DFT results

1. SO2 (space group Aea2, #41), at 3 GPa: r2SCAN hole mass (harmonic mean over directions) 1.593 m_e
2. ScInB2N4 (space group P3m1, #156): r2SCAN onset of strong absorption (10 per μm) 3.239 eV, reflectance at 589 nm 21.41 %, refractive index at 589 nm 2.719, extinction coefficient at 589 nm 0.095, refractive index at 193 nm 2.530, extinction coefficient at 193 nm 1.311
3. LaAg2Zn (space group C2/c): PET-OMat-S (machine-learned potential) lowest optical phonon at the zone centre (negative if imaginary) 35.63 cm⁻¹
4. Sc2Sr3O7 (space group I4/mmm, #139): LAK energy of formation -3.06 eV per atom
5. Al4GaAs2Sb3 (space group I-4m2, #119): PET-OMat-S+D3(BJ) (machine-learned potential) lowest optical phonon at the zone centre (negative if imaginary) 50.85 cm⁻¹
6. Pb4SSe3 (space group Cmmm, #65): r2SCAN energy of formation -0.68 eV per atom
7. HoSe (space group I4/mmm, #139): PBEsol calculated band gap 0.00 eV
8. HfTi2CrN4 (space group R3m, #160): PBEsol density of states within about 0.2 eV of the Fermi level 0.331 states/eV per atom, spin polarisation near the Fermi level -21.68 %, largest spin moment on one atom 2.109 μB
9. NbHfPb2O6 (space group I4/mmm, #139): LDA density of states within about 0.4 eV of the Fermi level 0.368 states/eV per atom
10. Ni6TiSb (space group P4/mmm, #123): r2SCAN lattice constant a 3.645 Å, lattice constant c 7.224 Å, density 9.028 g/cm³, mean distance to the nearest neighbour 2.532 Å
11. NiCu4Ru (space group Amm2, #38): SevenNet-l3i5 (machine-learned potential) lowest optical phonon at the zone centre (negative if imaginary) 65.97 cm⁻¹
12. Ru3CoMn2Ca3As6 (space group F222, #22), on the lattice of Ca3Mn2CoRu3P6: PBEsol density of states within about 0.4 eV of the Fermi level 0.564 states/eV per atom, spin polarisation near the Fermi level -23.66 %, largest spin moment on one atom 1.004 μB
13. CsRbIrCl4Br2 (space group I-4m2): PET-OMat-S (machine-learned potential) elastic constant C44 6.19 GPa, Poisson's ratio (Hill average) 0.290, longitudinal speed of sound in a polycrystal 1.979 km/s, transverse speed of sound in a polycrystal 1.077 km/s, elastic Debye temperature 112.1 K
14. L12 SnPd3 (space group Pm-3m, #221), -3% biaxial strain in the (001) plane: PBEsol calculated band gap 0.00 eV
15. SrY2H8 (space group P4/mmm): mBEEF volume 15.2 Å³ per atom
16. Sc2ZnGeN4 (space group I-42m, #121), on the lattice of ZnIn2GeN4: HSE06 calculated band gap 3.21 eV
17. CrMo11 (space group Cmmm, #65): PET-OMat-S (machine-learned potential) lowest optical phonon at the zone centre (negative if imaginary) 133.8 cm⁻¹
18. SnO (space group Pmn2_1, #31): r2SCAN+rVV10 hole mass (harmonic mean over directions) 0.740 m_e
19. Sn4InAg2Au (space group P-3m1, #164): HSE06 volume 24.7 Å³ per atom
20. SrB2PtO6 (space group R-3): r2SCAN onset of strong absorption (10 per μm) 3.006 eV, reflectance at 589 nm 14.90 %, refractive index at 589 nm 2.258, extinction coefficient at 589 nm 0.000, refractive index at 193 nm 1.459
21. Al4P3As (space group R3m): LDA (remark: without LO-TO splitting) top optical phonon 463 cm⁻¹
22. InGa2Sc3N6 (space group Amm2): r2SCAN density 5.083 g/cm³, mean distance to the nearest neighbour 2.052 Å, lattice constant a 4.567 Å, lattice constant b 3.593 Å, lattice constant c 18.84 Å, mean distance from the Sc site to its first shell of neighbours 2.121 Å
23. NiPt2Si2 (space group P3m1, #156): LDA (remark: doubtful: it includes the strain energy of another functional's geometry) energy of formation -0.27 eV per atom
24. NaKRbAs (space group P6_3mc, #186): PET-MAD-S 1.6 (machine-learned potential) shear modulus (Hill average) 10.42 GPa, Young's modulus (Hill average) 25.29 GPa, elastic constant C11 32.40 GPa, elastic constant C12 8.33 GPa, elastic constant C13 8.25 GPa, elastic constant C33 20.76 GPa